crystal  symmetry  functional  hole effective mass along the b axis [m_0]  effective hole mass parallel to a [m_0]  mh* along c [m_0]
LaPu2N4  Cmc21  r2SCAN  1.7  3.7  14